Simulation summary

Q: What does r2SCAN+rVV10 with HSE06 band edges give for Fm-3m Rb2O(111) on P63/mmc MoTe2(0001)?
A: The valence band discontinuity ΔEv (positive if higher in Rb2O) is 0.275 eV and the conduction band discontinuity ΔEc (positive if higher in Rb2O) is 1.81 eV.

Q: What does r2SCAN+rVV10 with HSE06 band edges give for F-43m BeTe(110) on Cc Ga2Se3(010)?
A: The valence band discontinuity ΔEv (positive if higher in BeTe) is 1.03 eV and the conduction band discontinuity ΔEc (positive if higher in BeTe) is 1.36 eV.

Q: What does r2SCAN+rVV10 with HSE06 band edges give for Si2N2O(110) [Cmc21] grown on Ca4P2O(001) [I4/mmm]?
A: The valence band discontinuity ΔEv (positive if higher in Si2N2O) is -2.32 eV and the conduction band discontinuity ΔEc (positive if higher in Si2N2O) is 2.29 eV.

Q: What does r2SCAN+rVV10 with HSE06 band edges give for AlO2H(100) [Pnma] grown on GaO2H(100) [Pnma]?
A: The valence band discontinuity ΔEv (positive if higher in AlO2H) is 0.378 eV and the conduction band discontinuity ΔEc (positive if higher in AlO2H) is 2.70 eV.

Q: What does r2SCAN+rVV10 with HSE06 band edges give for Fm-3m LiF(100) on Cmcm AgCuS(010)?
A: The valence band discontinuity ΔEv (positive if higher in LiF) is -3.56 eV and the conduction band discontinuity ΔEc (positive if higher in LiF) is 7.16 eV.

Task: estimate the r2SCAN+rVV10 with HSE06 band edges result for F-43m GaAs(110) on I4mm BaSrTi2O6(100) [perovskite (110)].
Answer: valence band discontinuity ΔEv (positive if higher in GaAs) 3.03 eV and conduction band discontinuity ΔEc (positive if higher in GaAs) 1.04 eV

Task: estimate the r2SCAN+rVV10 with HSE06 band edges result for GaN(0001)A [P63mc] grown on HfS2(0001) [P-3m1].
Answer: valence band discontinuity ΔEv (positive if higher in GaN) -1.41 eV and conduction band discontinuity ΔEc (positive if higher in GaN) -0.0613 eV

Q: What does r2SCAN+rVV10 with HSE06 band edges give for Fd-3m C(110) on F-43m BN(100), fit 2?
A: The valence band discontinuity ΔEv (positive if higher in C) is 1.74 eV and the conduction band discontinuity ΔEc (positive if higher in C) is 1.26 eV.

Q: What does r2SCAN+rVV10 with HSE06 band edges give for Fm-3m BaTe(100) on I4/mmm Ba4As2O(001)?
A: The valence band discontinuity ΔEv (positive if higher in BaTe) is -0.726 eV and the conduction band discontinuity ΔEc (positive if higher in BaTe) is 0.186 eV.

Task: estimate the r2SCAN+rVV10 with HSE06 band edges result for SrF2(110) [Fm-3m] grown on MgGeP2(100) [I-42d].
Answer: valence band discontinuity ΔEv (positive if higher in SrF2) -3.97 eV and conduction band discontinuity ΔEc (positive if higher in SrF2) 3.02 eV

Q: What does r2SCAN+rVV10 with HSE06 band edges give for Na2Te(111) [Fm-3m] grown on K2Te(111) [Fm-3m]?
A: The valence band discontinuity ΔEv (positive if higher in Na2Te) is 0.156 eV and the conduction band discontinuity ΔEc (positive if higher in Na2Te) is 0.0944 eV.

Task: estimate the r2SCAN+rVV10 with HSE06 band edges result for PbS(100) [Fm-3m] grown on InAs(110) [F-43m], coincidence cell 2.
Answer: valence band discontinuity ΔEv (positive if higher in PbS) -0.142 eV and conduction band discontinuity ΔEc (positive if higher in PbS) 0.0102 eV

Q: What does r2SCAN+rVV10 with HSE06 band edges give for Fm-3m NaI(100) on Fm-3m CaTe(100), fit 2?
A: The valence band discontinuity ΔEv (positive if higher in NaI) is -1.67 eV and the conduction band discontinuity ΔEc (positive if higher in NaI) is 0.776 eV.

Q: What does r2SCAN+rVV10 with HSE06 band edges give for C2/m BiSe2(10-1) on P21 Te2O5(10-1)?
A: The valence band discontinuity ΔEv (positive if higher in BiSe2) is 2.72 eV and the conduction band discontinuity ΔEc (positive if higher in BiSe2) is 0.332 eV.

Q: What does r2SCAN+rVV10 with HSE06 band edges give for CaO(100) [Fm-3m] grown on Si3Ge(110) [P-4m2] [diamond structure (100)]?
A: The valence band discontinuity ΔEv (positive if higher in CaO) is -3.66 eV and the conduction band discontinuity ΔEc (positive if higher in CaO) is 0.825 eV.

Task: estimate the r2SCAN+rVV10 with HSE06 band edges result for Fm-3m KCl(100) on Fm-3m PbS(100).
Answer: valence band discontinuity ΔEv (positive if higher in KCl) -3.11 eV and conduction band discontinuity ΔEc (positive if higher in KCl) 3.04 eV

Task: estimate the r2SCAN+rVV10 with HSE06 band edges result for BaF2(110) [Fm-3m] grown on AlNbO4(110) [C2/m].
Answer: valence band discontinuity ΔEv (positive if higher in BaF2) -2.38 eV and conduction band discontinuity ΔEc (positive if higher in BaF2) 1.34 eV

Task: estimate the r2SCAN+rVV10 with HSE06 band edges result for MgO(100) [Fm-3m] grown on Ga2O3(100) [C2/m].
Answer: valence band discontinuity ΔEv (positive if higher in MgO) 0.508 eV and conduction band discontinuity ΔEc (positive if higher in MgO) 3.03 eV

Q: What does r2SCAN+rVV10 with HSE06 band edges give for BiNbO4(100) [Pnna] grown on SnNb2O6(100) [C2/c], coincidence cell 2?
A: The valence band discontinuity ΔEv (positive if higher in BiNbO4) is -1.76 eV and the conduction band discontinuity ΔEc (positive if higher in BiNbO4) is -0.102 eV.

Task: estimate the r2SCAN+rVV10 with HSE06 band edges result for Ag2ZnSnS4(001) [I-42m] grown on WSe2(0001) [P63/mmc].
Answer: valence band discontinuity ΔEv (positive if higher in Ag2ZnSnS4) -0.173 eV and conduction band discontinuity ΔEc (positive if higher in Ag2ZnSnS4) -0.263 eV

Task: estimate the r2SCAN+rVV10 with HSE06 band edges result for Fm-3m LiCl(100) on F-43m InAs(110).
Answer: valence band discontinuity ΔEv (positive if higher in LiCl) -2.72 eV and conduction band discontinuity ΔEc (positive if higher in LiCl) 4.88 eV

Task: estimate the r2SCAN+rVV10 with HSE06 band edges result for BaF2(111) [Fm-3m] grown on SiGe(110) [F-43m].
Answer: valence band discontinuity ΔEv (positive if higher in BaF2) -5.39 eV and conduction band discontinuity ΔEc (positive if higher in BaF2) 2.44 eV

Task: estimate the r2SCAN+rVV10 with HSE06 band edges result for BeS(110) [F-43m] grown on Si2N2O(110) [Cmc21].
Answer: valence band discontinuity ΔEv (positive if higher in BeS) 0.270 eV and conduction band discontinuity ΔEc (positive if higher in BeS) -2.30 eV

Q: What does r2SCAN+rVV10 with HSE06 band edges give for Fm-3m KCl(110) on Pnma SrGd2O4(001), fit 2 (remark: 4f levels left out)?
A: The valence band discontinuity ΔEv (positive if higher in KCl) is -1.65 eV and the conduction band discontinuity ΔEc (positive if higher in KCl) is -0.144 eV.